* Ru(0001) with a quarter monolayer of atomic oxygen adsorbed at hcp hollows in a (2×2) arrangement, C atom (bonded to H, 2 C and Mg, and to Ru of the surface) of intact adsorbed MgCp2, adsorbed at an areal density of 0.99/nm²: PBEsol ΔSCF on r²SCAN+rVV10 geometries (remark: its lab check passed, but had no case like this; partly dissociated, with a bond stretched by over 18%) EB(C 1s) (EF = 0, calibrated to one experimental line) 283.98 eV
* dried amorphous SiO2 surface with strained, exposed Si and a free OH density of 1.4 nm⁻², C atom (in CH3O; bonded to 3 H and O) of reacted Hf(OMe)4 (split into C3H9HfO3 (on O and Si) and CH3O (on Si)), adsorbed at an areal density of 0.69/nm²: HSE06 ΔSCF on r²SCAN+rVV10 geometries (remark: its lab check passed, but had no case like this; one small patch, and a learned potential made the glass; the surface is metastable, as it has a lower form; other products may be lower) C 1s core-level binding energy (CLBE, from the surface's pre-adsorption vacuum level, aligned to one measured peak) 291.93 eV
* β-Si3N4(0001) with 6.0 NH2 and 6.0 NH per nm², C atom (in C4H10Ga; bonded to 2 H, C and Ga; one of 2 alike) of the adsorbed product of the step N-H* + GaEt3 → N-GaEt2* + C2H6, coverage 0.67 per nm²: PBEsol ΔSCF on r²SCAN+rVV10 geometries (remark: its lab check passed, but had no case like this; the product may have lower forms) C 1s core-level binding energy (CLBE, from the surface's pre-adsorption vacuum level, aligned to one measured peak) 287.38 eV
* diamond(100)-(2×1), with one H on each dimer atom: HSE06 ΔSCF on r²SCAN+rVV10 geometries EB(C 1s) (interior site ~3 Å deep, E_vac = 0, calibrated to one experimental line) 288.33 eV
* TiN(111) slab capped by a complete O plane in place of the next N plane, with one O–H bond per three capping O atoms, C atom (in C4H8O; bonded to 2 H and 2 C; one of 2 alike) of reacted butanal (turned into C4H9O2 (with OH from the slab, on Ti)), adsorbed at an areal density of 1.08/nm²: PBEsol ΔSCF on r²SCAN+rVV10 geometries (remark: its lab check passed, but had no case like this; an idealized termination; other products may be lower; the hole is probably overscreened in this small cell) EB(C 1s) (EF = 0, calibrated to one experimental line) 285.05 eV
* bare a-InGaZnO4, C atom (in C4H10Al; bonded to 2 H, C and Al; C-C 1.53 Å, C-Al 1.97 Å) of reacted AlEt3 (split into C4H10Al (on O) and C2H5 (on Ga)), adsorbed at an areal density of 0.86/nm²: HSE06 ΔSCF on r²SCAN+rVV10 geometries (remark: its lab check passed, but had no case like this; one small patch, and a learned potential made the glass; other products may be lower) C 1s core-level binding energy (CLBE, from the surface's pre-adsorption vacuum level, aligned to one measured peak) 288.75 eV
* bare AlN(10-10), C atom (in C3H7O; bonded to 3 H and C; C-C 1.52 Å) of reacted iPrOH (split into C3H7O (on Al) and H (on N)), coverage 1.08 per nm²: PBEsol ΔSCF on r²SCAN+rVV10 geometries (remark: its lab check passed, but had no case like this; other products may be lower) C 1s core-level binding energy (CLBE, from the surface's pre-adsorption vacuum level, aligned to one measured peak) 289.52 eV
* dimerized (100) surface of Si0.5Ge0.5 with (2×1) periodicity and one hydrogen atom adsorbed on each dimer atom, C atom (in C5H9O2; bonded to 3 H and C; one of 2 alike) of reacted acetylacetone (enol) (turned into C5H9O2 (with H from the slab, on Si)), adsorbed at an areal density of 0.82/nm²: HSE06 ΔSCF on r²SCAN+rVV10 geometries (remark: one random arrangement of the alloy; other products may be lower) C 1s core-level binding energy (CLBE, from the surface's pre-adsorption vacuum level, aligned to one measured peak) 289.23 eV
* gaseous 2,3-dimethyl-1,3-butadiene (dmbd), C atom (bonded to 3 C; one of 2 alike), isolated molecule: HSE06 ΔSCF on r²SCAN+rVV10 geometries C 1s binding energy (referenced to the vacuum level, calibrated to one measured line) 290.72 eV, carbon 1s core-electron binding energy shift (ΔCEBE) from C bonded to 4 H in gaseous CH4 -0.12 eV
* gaseous (tert-butylimido)tris(ethylmethylamido)tantalum (Ta(NtBu)(NEtMe)3), C atom (bonded to 2 H, N and C; one of 3 alike), isolated molecule: PBEsol ΔSCF on r²SCAN+rVV10 geometries (remark: its lab check passed, but lacked some of these elements) C 1s binding energy (referenced to the vacuum level, calibrated to one measured line) 290.81 eV, carbon 1s core-electron binding energy shift (ΔCEBE) from C bonded to 4 H in gaseous CH4 -0.03 eV
* gaseous 2,2,6,6-tetramethyl-3,5-heptanedione (enol) (Hthd), C atom (bonded to O and 2 C; C-O 1.25 Å, C-C 1.43 to 1.53 Å), free molecule: HSE06 ΔSCF on r²SCAN+rVV10 geometries C 1s binding energy (referenced to the vacuum level, calibrated to one measured line) 292.54 eV, carbon 1s core-electron binding energy shift (ΔCEBE) from C bonded to 4 H in gaseous CH4 1.70 eV
* bare W(110), C atom (bonded to O and Mo; one of 3 alike) of intact adsorbed Mo(CO)6, coverage 0.88 per nm²: PBEsol ΔSCF on r²SCAN+rVV10 geometries (remark: its lab check passed, but had no case like this; at best metastable, as a reacted form is lower) EB(C 1s) (EF = 0, calibrated to one experimental line) 286.08 eV
* bare (-111) surface of monoclinic ZrO2, C atom (bonded to 3 H and N; one of 4 alike) of intact adsorbed Hf(NEtMe)4, adsorbed at an areal density of 0.75/nm²: PBEsol ΔSCF on r²SCAN+rVV10 geometries (remark: its lab check passed, but had no case like this) C 1s core-level binding energy (CLBE, from the surface's pre-adsorption vacuum level, aligned to one measured peak) 289.95 eV
* bare, unpassivated (110) RuAl, C atom (bonded to O, and to Ru of the surface) of intact adsorbed CO, adsorbed at an areal density of 1.00/nm²: PBEsol ΔSCF on r²SCAN+rVV10 geometries (remark: its lab check passed, but had no case like this) EB(C 1s) (EF = 0, calibrated to one experimental line) 285.69 eV
* hydroxylated α-Al2O3(0001), with 15.3 bridging OH per nm², C atom (in C8H11O2Si; bonded to 2 C and Si) of the adsorbed product of the step O-H* + SiPh(OMe)3 → O-SiPh(OMe)2* + MeOH, coverage 0.73 per nm²: PBEsol ΔSCF on r²SCAN+rVV10 geometries (remark: its lab check passed, but had no case like this; the product may have lower forms) C 1s core-level binding energy (CLBE, from the surface's pre-adsorption vacuum level, aligned to one measured peak) 288.94 eV
* gaseous tetrakis(dimethylamido)titanium (Ti(NMe2)4), C atom (bonded to 3 H and N; one of 8 alike), free molecule: r²SCAN ΔSCF on r²SCAN+rVV10 geometries C 1s binding energy (referenced to the vacuum level, calibrated to one measured line) 290.77 eV, carbon 1s core-electron binding energy shift (ΔCEBE) from C bonded to 4 H in gaseous CH4 -0.07 eV, initial-state term of ΔEB(C 1s) relative to C attached to 4 H in CH4 gas 0.88 eV, electronic relaxation part of the carbon 1s XPS shift, referenced to C attached to 4 H in CH4 vapour -0.95 eV
* amorphous HfO2 surface with OH at an areal density of 6.7 nm⁻², C atom (bonded to 3 H and N; one of 2 alike) of intact adsorbed SiMe3(NMe2), adsorbed at an areal density of 0.84/nm²: HSE06 ΔSCF on r²SCAN+rVV10 geometries (remark: its lab check passed, but had no case like this; one small patch, and a learned potential made the glass) C 1s core-level binding energy (CLBE, from the surface's pre-adsorption vacuum level, aligned to one measured peak) 290.10 eV
* gaseous triisopropylgallium (Ga(iPr)3), C atom (bonded to H, 2 C and Ga; one of 3 alike), isolated molecule: PBEsol ΔSCF on r²SCAN+rVV10 geometries (remark: its lab check passed, but lacked some of these elements) C 1s binding energy (referenced to the vacuum level, calibrated to one measured line) 289.59 eV, carbon 1s core-electron binding energy shift (ΔCEBE) from C bonded to 4 H in gaseous CH4 -1.25 eV
* gaseous (1,5-cyclooctadiene)(ethylcyclopentadienyl)iridium (Ir(EtCp)(cod)), C atom (bonded to 2 H and 2 C; C-C 1.53 Å; one of 4 alike), isolated molecule: HSE06 ΔSCF on r²SCAN+rVV10 geometries (remark: its lab check passed, but lacked some of these elements) C 1s binding energy (referenced to the vacuum level, calibrated to one measured line) 289.85 eV, carbon 1s core-electron binding energy shift (ΔCEBE) from C bonded to 4 H in gaseous CH4 -0.99 eV
* Mo(110)-(2×1) with 0.5 ML of O in threefold hollow sites, C atom (in C4H9S; bonded to 2 H, C and S) of reacted BuSH (split into C4H9S (on Mo) and H (on Mo)), adsorbed at an areal density of 0.89/nm²: RPBE ΔSCF on r²SCAN+rVV10 geometries (remark: its lab check passed, but had no case like this; other products may be lower) EB(C 1s) (EF = 0, calibrated to one experimental line) 284.63 eV
* bare C54-TiSi2(001), C atom (bonded to H and 2 C) of intact adsorbed hexafluoroacetylacetone (enol), coverage 0.64 per nm²: PBEsol ΔSCF on r²SCAN+rVV10 geometries (remark: its lab check passed, but had no case like this; the thin slab distorts; the surface is metastable, as it has a lower form) EB(C 1s) (EF = 0, calibrated to one experimental line) 284.68 eV
* clean Si(100)-p(2×2) with buckled dimers, C atom (in CH3; bonded to 3 H, and to Si of the surface) of reacted GaMe3 (split into C2H6Ga (on Si) and CH3 (on Si)), adsorbed at an areal density of 0.85/nm²: r²SCAN ΔSCF on r²SCAN+rVV10 geometries (remark: its lab check passed, but had no case like this; other products may be lower) C 1s core-level binding energy (CLBE, from the surface's pre-adsorption vacuum level, aligned to one measured peak) 288.87 eV
* bare Pnma-NiSi(010) (shortest cell edge along b), C atom (bonded to 3 H and Si; one of 3 alike) of intact adsorbed SiMe3(NMe2), adsorbed at an areal density of 0.89/nm²: PBEsol ΔSCF on r²SCAN+rVV10 geometries (remark: its lab check passed, but had no case like this; the thin slab distorts; the surface is metastable, as it has a lower form) EB(C 1s) (EF = 0, calibrated to one experimental line) 284.47 eV
* gaseous N,N'-diisopropylacetamidine (HiPr-amd), C atom (bonded to 2 N and C), free molecule: RPBE ΔSCF on r²SCAN+rVV10 geometries C 1s binding energy (referenced to the vacuum level, calibrated to one measured line) 291.66 eV, carbon 1s core-electron binding energy shift (ΔCEBE) from C bonded to 4 H in gaseous CH4 0.82 eV
* hydroxylated anatase TiO2(001) surface (4.7 terminal OH/nm²), C atom (in C4H12N, which has no bond to the surface; bonded to 2 H and 2 C; one of 2 alike) of reacted BuNH2 (turned into C4H12N (with H from the slab, with no bond to the surface)), adsorbed at an areal density of 0.78/nm²: PBEsol ΔSCF on r²SCAN+rVV10 geometries (remark: the real surface's full reconstruction is left out; other products may be lower) C 1s core-level binding energy (CLBE, from the surface's pre-adsorption vacuum level, aligned to one measured peak) 290.60 eV
* (111)-oriented CoSi2 with a bare surface ending in the atomic planes Si, Co, Si, C atom (bonded to 2 H and 2 C; one of 2 alike) of intact adsorbed BuSH, adsorbed at an areal density of 0.91/nm²: r²SCAN ΔSCF on r²SCAN+rVV10 geometries (remark: its lab check passed, but had no case like this; the hole is probably overscreened in this small cell) EB(C 1s) (EF = 0, calibrated to one experimental line) 284.72 eV
* Ge(100)-(2×1):H with H–Ge–Ge–H dimers, C atom (in C3H9Si; bonded to 3 H and Si; one of 3 alike) of the adsorbed product of the step Ge-H* + SiMe3(NMe2) → Ge-SiMe3* + HNMe2, adsorbed at an areal density of 0.78/nm²: HSE06 ΔSCF on r²SCAN+rVV10 geometries (remark: its lab check passed, but had no case like this; the product may have lower forms) C 1s core-level binding energy (CLBE, from the surface's pre-adsorption vacuum level, aligned to one measured peak) 288.83 eV
* clean Co(0001) surface, C atom (bonded to O and Mo, and to 2 Co of the surface) of intact adsorbed Mo(CO)6, adsorbed at an areal density of 1.19/nm²: RPBE ΔSCF on r²SCAN+rVV10 geometries (remark: its lab check passed, but had no case like this; at best metastable, as a reacted form is lower) EB(C 1s) (EF = 0, calibrated to one experimental line) 285.59 eV
* gaseous tetraethoxygermane (Ge(OEt)4), C atom (bonded to 2 H, O and C; one of 4 alike), free molecule: HSE06 ΔSCF on r²SCAN+rVV10 geometries C 1s binding energy (referenced to the vacuum level, calibrated to one measured line) 291.96 eV, carbon 1s core-electron binding energy shift (ΔCEBE) from C bonded to 4 H in gaseous CH4 1.12 eV
* bare β-Ga2O3(010), C atom (in C5HF6O2; bonded to H and 2 C, and to Ga of the surface) of reacted hexafluoroacetylacetone (enol) (split into C5HF6O2 (on Ga and O) and H (on O)), coverage 0.73 per nm²: HSE06 ΔSCF on r²SCAN+rVV10 geometries (remark: its lab check passed, but had no case like this; the surface is metastable, as it has a lower form; other products may be lower) C 1s core-level binding energy (CLBE, from the surface's pre-adsorption vacuum level, aligned to one measured peak) 290.50 eV
* gaseous N,N-dimethylpropylamine (NMe2Pr), C atom (bonded to 3 H and C), free molecule: PBEsol ΔSCF on r²SCAN+rVV10 geometries C 1s binding energy (referenced to the vacuum level, calibrated to one measured line) 290.33 eV, carbon 1s core-electron binding energy shift (ΔCEBE) from C bonded to 4 H in gaseous CH4 -0.51 eV
* hydroxylated (0001) surface of wurtzite ZnO with 5.6 bridging OH groups per nm², C atom (in C2H6Ga; bonded to 3 H and Ga; one of 2 alike) of the adsorbed product of the step O-H* + GaMe3 → O-GaMe2* + CH4, adsorbed at an areal density of 0.92/nm²: PBEsol ΔSCF on r²SCAN+rVV10 geometries (remark: its lab check passed, but had no case like this; the slab has an unscreened polarization field; the slab's own field lowers the top's lines by roughly 0.2 eV against the substrate's; the product may have lower forms) C 1s core-level binding energy (CLBE, from the surface's pre-adsorption vacuum level, aligned to one measured peak) 287.06 eV